Computed values

amorphous SiO2 with 4.1 OH per nm², reaction C5H9O2* + H2 → tBuCOOH + H* at a full inhibitor layer of pivalic acid (bound by tBuCOOH + OH* → C5H9O2* + H2O; 2.8 per nm²), 1.45 nm² cell, gas at 10 Pa; transition-state theory on rev-vdW-DF2//r2SCAN+rVV10 (remark: r2SCAN+rVV10 missed its lab check on layers' densities and losses; one patch of a glass that a learned potential made; the loss may only thin the layer; the slab has a lower form); log₁₀ of the net reaction rate per surface site (s⁻¹) at 150 °C, side reactions ignored: -18.8; log₁₀ of the net reaction rate per surface site (s⁻¹) at 250 °C, side reactions ignored: -14.8; log₁₀ of the net reaction rate per surface site (s⁻¹) at 350 °C, side reactions ignored: -12.1; log₁₀ of the net reaction rate per surface site (s⁻¹) at 450 °C, side reactions ignored: -10.1
the gas-phase protolysis MoCl4 + CH3OH → Mo(CH3O)Cl3 + HCl; ωB97X-D3(BJ); internuclear separation of the reacting Mo–Cl bond in the first reactant: 2.22 Å; first-reactant Mayer bond order for the Mo–Cl bond that undergoes reaction: 1.12; q(Mo) (Hirshfeld, reactant 1): 0.61 e; second reactant's reacting H–O bond length: 0.96 Å; BO_Mayer(H–O) of the reacting bond in reactant 2: 0.98
bond cleavage in CH<sub>2</sub>NCH<sub>2</sub>* yielding CH<sub>2</sub>NCH* and H* on the Mo/N-terminated (001) facet of β-phase Mo<sub>2</sub>N; rev-vdW-DF2 (remark: the program warned about an electronic state); C–H distance in the transition state, breaking bond: 1.70 Å; magnitude of the TS imaginary frequency with the slab atoms held fixed: 732 cm^-1; net QTAIM charge on the adsorbate in the transition state: -1.14 e; ΔZPE‡ (forward): -0.12 eV
clean Ir(111) surface, N atom (bonded to N, and to Ir of the surface) of intact adsorbed N2, at a coverage of 0.98/nm²; PBEsol ΔSCF on r2SCAN+rVV10 geometries (remark: not checked against measurements); N 1s XPS chemical shift referenced to N bonded to N in gas-phase N<sub>2</sub>, with the work function of the surface without adsorbate added: -3.63 eV
C_N at the 180° (10-10) domain wall in wurtzite AlN, zigzag inversion domain wall IDB*, defect charge -1, one defect in every 185 Å² of wall plane, wall held planar throughout its motion; HSE06 on r2SCAN+rVV10 geometries (remark: not checked against measurements; uncorrected for its images' field, which can attract the wall); domain-wall step barrier through the defect, easier direction: 5.595 eV; activation energy for the domain wall to step through the defect (harder direction): 5.686 eV; overall energy barrier for the domain wall to pass the defect, easier direction: 5.977 eV; overall DW propagation barrier across the defect site (harder direction): 5.997 eV
clean Mo(110) surface, O atom (in C8H10O2Ru; bonded to C, and to Mo of the surface) of reacted tricarbonyl(2,3-dimethylbutadiene)ruthenium (split into C8H10O2Ru (on Mo) and CO (on Mo)), at a coverage of 0.89/nm²; RPBE ΔSCF on r2SCAN+rVV10 geometries (remark: its lab check passed, but had no case like this; other products may be lower); O 1s XPS peak position on a Fermi-referenced binding-energy scale calibrated with one measured line: 530.76 eV
Ru(0001)-p(2×2)-O (θ = 1/4, hcp sites), Ti atom (in Cl3Ti; bonded to 3 Cl, and to 2 O and Ru of the surface) of the adsorbed product of the step TiCl4 → TiCl3* + Cl*, at a coverage of 0.99/nm²; PBEsol ΔSCF on r2SCAN+rVV10 geometries (remark: not checked against measurements; the product may have lower forms; less sure for a transition metal in a compound); Ti 2p3/2 binding energy shift relative to Ti bonded to 4 Cl in gas-phase TiCl<sub>4</sub>, with the work function of the adsorbate-free surface added: -3.87 eV
gas-phase reaction e + CClBrI → CBrI + Cl⁺ + 2e; CCSD(T)//ωB97X-D3(BJ) (remark: not checked against measurements); thermodynamic threshold energy at 0 K: 15.83 eV
Pd_6 cluster on the bare WC(0001) surface with W as the outermost layer, lowest total energy among the structures sampled, no cluster-surface reaction; RPBE (remark: the same calculation in r2SCAN+rVV10 missed its lab check; a larger cell may hold a lower, longer shape; this method wrongly makes the bulk metal magnetic); E<sub>form</sub> per atom (vs. bulk metal): -0.75 eV
AlHMe2 adsorbed on amorphous Al2O3 with 7.2 OH per nm², molecular adsorption, coverage 0.90 nm⁻²; r2SCAN+rVV10 (remark: one small patch, and a learned potential made the glass; the surface is metastable, as it has a lower form; a bond of the surface opens); Bader charge on the adsorbate (net, positive for electron loss): 0.04 e; adsorbate-induced shift of the vacuum level: 0.11 eV
TiCl4 adsorbed on GaN(0001), with H on three in four of the top Ga atoms, molecular adsorption, coverage 0.95 nm⁻²; r2SCAN+rVV10 (remark: the slab has an unscreened polarization field; a bond of the surface opens); Bader charge on the adsorbate (net, positive for electron loss): -0.09 e; adsorbate-induced shift of the vacuum level: -0.24 eV
otherwise hydrogen-covered silicon (110) surface, reaction GeH4(g) → GeH3* + H* (dissociative adsorption; GeH3 goes to the Si atom and H to the Ge atom) at two bonded surface atoms (bare Si and bare Ge), lateral cell area of 1.25 nm²; HSE06-D3(BJ)//r2SCAN+rVV10 with a ωB97M-V cluster correction (remark: not checked against measurements; one fragment hasn't reached its own site; other bonds change too); reaction energy with the separated reactants as the zero of energy, to the product: -0.82 eV
amorphous TiO<sub>2</sub> surface bearing 4.1 OH groups per nm², reaction O-[C4H12NSi]* + MoO2Cl2 → O-MoOCl2(O[C4H12NSi])* at a full inhibitor layer of bis(dimethylamino)dimethylsilane (bound by SiMe2(NMe2)2 + H* → SiC4H12N* + C2H7N; 2.0 per nm²), supercell area 1.46 nm², p<sub>gas</sub> = 10 Pa; transition-state theory on r2SCAN+rVV10 (remark: not checked against measurements; one patch of a glass that a learned potential made; the product can fall back, so it assumes a further step that takes 1 s; with estimated vibrations); log₁₀ of the net reaction rate per surface site (s⁻¹) at 250 °C, side reactions ignored: -4.2; log₁₀ of the net reaction rate per surface site (s⁻¹) at 400 °C, side reactions ignored: -6.5; log₁₀ of the net reaction rate per surface site (s⁻¹) at 550 °C, side reactions ignored: -7.9
conversion of the ring species cyclo[CH(O)CH<sub>2</sub>CH<sub>2</sub>CHCHCH<sub>2</sub>CH<sub>2</sub>CH]* to cyclo[C(O)CH<sub>2</sub>CH<sub>2</sub>CHCHCH<sub>2</sub>CH<sub>2</sub>CH]* with release of H* onto Cu(111); harmonic transition-state theory on rev-vdW-DF2 (remark: this method missed its lab check on barriers); log10 k<sub>fwd</sub> (s⁻¹) at 200 °C: 7.3; log10 k<sub>fwd</sub> (s⁻¹) at 300 °C: 8.3; log10 k<sub>fwd</sub> (s⁻¹) at 400 °C: 9.0; log10 k<sub>b</sub> (s⁻¹ per site, unit coverages) at 300 °C: 4.1
wurtzite AlN alloyed with La at 33.3% of the cation sites, film orientation (0001), -2% biaxial strain, single quasi-random Al<sub>32</sub>La<sub>16</sub>N<sub>48</sub> supercell, mono-domain; DFT (LDA) (remark: the same calculation in r2SCAN+rVV10 missed its lab check); effective piezoelectric coefficient d<sub>33</sub>,f of a clamped film along the film normal: 3.80 pm/V
gaseous MnBr3⁺, sextet, rearranged, cation of: manganese tribromide; ωB97X-D3(BJ); ZPE: 0.063 eV